DFT results

Formula	Space group	Case	Functional	Remark	Result
monoclinic Ga2O3 (100) surface	-	17.9 Å thin film	HSE06@PBE	-	ionization potential (IP) 8.39 eV
Ta2BP (11-20) surface	#166	8.3 Å thin film	DFT (PBE)	-	density of states within about 0.2 eV of the Fermi energy 0.542 states/eV per atom
ordered W0.5Mo0.5 (001) surface	#11	5.1 Å thin film	EAM (force field)	-	surface formation energy 3.10 J m⁻²
GaSc3O6	#146	-	DFT (PBE)	doubtful: it includes the strain energy of another functional's geometry	formation energy from the elements -3.05 eV atom⁻¹